With r2SCAN, we obtain for C [Fd-3m] (under a constant hydrostatic pressure of 8 GPa, in tension along [100], other stresses relaxed, stress and strain counted from the hydrostatic state) a spacing of the C-C neighbours stretched most by the load at 27.5% strain in tension of 1.690 angstrom, a spacing of the C-C neighbours stretched most by the load at 30% strain in tension of 1.708 angstrom, a spacing of the C-C neighbours stretched most by the load at 32.5% strain in tension of 1.726 angstrom, a spacing of the C-C neighbours stretched most by the load at 35% strain in tension of 1.745 angstrom, a spacing of the C-C neighbours stretched most by the load at 37.5% strain in tension of 1.764 angstrom and a spacing of the C-C neighbours stretched most by the load at 40% strain in tension of 1.784 angstrom.